Simulation summary

Formula & Space group & System & Method & Remark & Result \\
\hline
monoclinic Ni$_{3}$Ag$_{7}$ & C2/m & - & EAM (force field) & - & shear modulus (Hill average) 39.42 GPa; Young's modulus (Hill average) 106.4 GPa; Poisson's ratio (Hill average) 0.350; longitudinal speed of sound in a polycrystal 4.150 km/s; transverse speed of sound in a polycrystal 1.995 km/s; elastic Debye temperature 267.2 K \\
orthorhombic Nb$_{4}$Al & Fmmm & -1.5% uniaxial deformation along [001] & r2SCAN & - & longest distance from Nb to its first shell of neighbours 3.423 Å; mean transverse strain 0.448 % \\
Zr2V2C3 & R3m & - & r2SCAN & - & density of states within about 0.2 eV of the Fermi level 0.470 states/eV per atom \\
Magnéli phase Ti$_{9}$O$_{17}$ & - & under biaxial strain of -1% in the (010) plane & PBEsol & - & density of states within about 0.4 eV of the Fermi level 0.477 states/eV per atom; energy relative to the unstrained cell 2.274 meV/atom; mean in-plane stress, positive in tension -3.680 GPa \\
In3AlNSb3 & P3m1 & - & MS-B86bl & - & density of states within about 0.2 eV of the Fermi level 0.170 states/eV per atom \\
orthorhombic KTl$_{3}$I$_{4}$ & Cmmm & - & PBEsol & - & formation energy -0.96 eV/atom \\
cubic PdTaF$_{6}$ & Fm-3m & P = 6 GPa & SOGGA & doubtful: the average over energy may be far from the value at the Fermi level itself, and can even change the other way & density of states within about 0.2 eV of the Fermi level 0.845 states/eV per atom \\
orthorhombic Mg$_{6}$Zn$_{4}$CdSi & Cmmm & - & r2SCAN+SOC & doubtful & density of states within about 0.4 eV of the Fermi level 0.295 states/eV per atom \\
tetragonal Ba$_{2}$CuO$_{2}$Cl$_{2}$ & I4/mmm & - & rev-vdW-DF2 & - & volume 19.7 Å³/atom \\
monoclinic Fe$_{2}$RuNi$_{2}$Cu & C2 & up-up-down spin configuration & BEEF-vdW & - & theoretical band gap 0.00 eV \\
orthorhombic Pb$_{2}$Cd$_{2}$SeTe$_{3}$ & Pmm2 & - & LDA & doubtful: it includes the strain energy of another functional's geometry & formation energy -0.32 eV/atom \\
orthorhombic TiPtGe$_{2}$ & Pmc2$_{1}$ & -1.5% uniaxial deformation along [010] & PBEsol & - & lattice constant a 3.391 Å; lattice constant b 6.337 Å; lattice constant c 6.067 Å; density 9.889 g/cm³; mean distance to the nearest neighbour 2.547 Å; shortest distance from Ge to its first shell of neighbours 2.512 Å \\
trigonal LaBiAl$_{2}$O$_{6}$ & P-3m1 & - & evGW0@r2SCAN & - & theoretical band gap 3.53 eV \\
TiSi2-type titanium digermanide & - & +3% uniaxial deformation along [100] & HSE06 & - & density of states within about 0.2 eV of the Fermi level 0.272 states/eV per atom; energy relative to the unstrained cell 8.648 meV/atom; uniaxial stress, positive in tension 5.852 GPa \\
Cd2Zn5S7 & R3m & - & Stillinger-Weber (force field) & - & lowest optical phonon at the zone centre (negative if imaginary) 36.23 cm⁻¹ \\
tetragonal Sc$_{3}$PtAu$_{2}$ & P4/mmm & - & OFR2 & - & volume 18.5 Å³/atom \\